Calculated properties

| formula | system | theory | remark | result |
|---|---|---|---|---|
| transition state (TS) of MoO2Br2(g) + SiH3OH(g) → MoO2(OSiH3)Br(g) + HBr(g) | singlet path; second reactant: a molecular model of a lone silanol, in its smallest model; surface modeled: silica | ωB97X-D3(BJ) | - | magnitude of the imaginary wavenumber 762 cm^-1; Hirshfeld charge of the first reactant fragment 0.00 e |
| the transition state of the gas-phase insertion SiCl(CH3)3 + SiCl2 → CH3Si(CH3)2SiCl3 | singlet path | ωB97X-D3(BJ) | - | magnitude of the imaginary wavenumber 232 cm^-1; Hirshfeld charge of the first reactant fragment 0.12 e |
| transition state of the gas-phase protolysis Ir(EtCp)(cod) + HCOOH → Ir(HCOO)(cod) + EtCpH | singlet path; EtCpH: 1-ethylcyclopentadiene, cod: 1,5-cyclooctadiene | ωB97X-D3(BJ) | - | magnitude of the imaginary wavenumber 1572 cm^-1; Hirshfeld charge of the first reactant fragment 0.04 e |
| the transition state of the gas-phase protolysis Co(CH2CHCH2)(CO)3 + CH3OH → Co(CH3O)(CO)3 + CH3CHCH2 | triplet path | ωB97X-D3(BJ) | - | magnitude of the imaginary wavenumber 978 cm^-1; Hirshfeld charge of the first reactant fragment 0.04 e; fragment spin population of reactant 1 1.90 |
| transition state of the gas-phase oxidative addition Ru(tmm)(CO)2 + CH3CH2I → Ru(C2H5)(tmm)I(CO)2 | singlet path; tmm: trimethylenemethane | ωB97X-D3(BJ) | - | magnitude of the imaginary wavenumber 410 cm^-1; Hirshfeld charge of the first reactant fragment -0.03 e |
| the transition state of the gas-phase ligand exchange WH2Cp2 + Al(CH3)3 → WH(CH3)Cp2 + AlH(CH3)2 | singlet path | ωB97X-D3(BJ) | - | magnitude of the imaginary wavenumber 511 cm^-1; internuclear distance R(W–Al) of the additional bond between the two reactant fragments 3.24 Å; Mayer bond order of the additional W–Al bond between the two reactants 0.23; Hirshfeld charge of the first reactant fragment 0.39 e |
| the transition state of the gas-phase oxidative addition Ru(CO)4 + CH3OH → RuH(CH3O)(CO)4 | singlet path | ωB97X-D3(BJ) | - | magnitude of the imaginary wavenumber 1396 cm^-1; Hirshfeld charge of the first reactant fragment 0.20 e |
| transition state of the gas-phase oxidative addition Ir(acac)(CO)2 + NH3 → IrH(acac)(NH2)(CO)2 | singlet path; acac: acetylacetonate | ωB97X-D3(BJ) | - | magnitude of the imaginary wavenumber 1329 cm^-1; Hirshfeld charge of the first reactant fragment 0.01 e |
| the transition state of the gas-phase abstraction Cu(iPr-amd) + H → Cu(CH3CH(CH3)NC(CH2)NCH(CH3)CH3) + H2 | doublet path; iPr-amd: N,N'-diisopropylacetamidinate | ωB97X-D3(BJ) | - | magnitude of the imaginary wavenumber 1471 cm^-1; Hirshfeld charge of the first reactant fragment 0.01 e; fragment spin population of reactant 1 0.57 |
| transition state of the gas-phase reaction Ru(C6H6) + Si(NH2)4 → RuH(NHSi(NH2)3)(C6H6) | singlet path; second reactant: a molecular model of an amino group; surface modeled: silicon nitride | ωB97X-D3(BJ) | another of the model's groups binds in the highest saddle, which may lie too low | magnitude of the imaginary wavenumber 1219 cm^-1; internuclear distance R(Ru–N) of the additional bond between the two reactant fragments 2.19 Å; Mayer bond order of the additional Ru–N bond between the two reactants 0.42; Hirshfeld charge of the first reactant fragment 0.05 e |
| transition state of the gas-phase reaction Ru(tmm)(CO)2 + HOSiH2OSiH2OH → RuH(OSiH2OSiH2OH)(tmm)(CO)2 | triplet path; second reactant: a molecular model of a pair of neighbouring silanols; surface modeled: silica; tmm: trimethylenemethane | ωB97X-D3(BJ) | - | magnitude of the imaginary wavenumber 1200 cm^-1; Hirshfeld charge of the first reactant fragment 0.28 e; fragment spin population of reactant 1 1.71 |
| activated complex through which NH3 oxidatively adds to Co(CO)2(NO) in the gas phase to yield CoH(NH2)(CO)2(NO) | singlet PES | ωB97X-D3(BJ) | spin-contaminated | magnitude of the imaginary wavenumber 598 cm^-1; Hirshfeld charge of the first reactant fragment 0.17 e; magnitude of the net spin population on the first reactant's atoms 0.10 |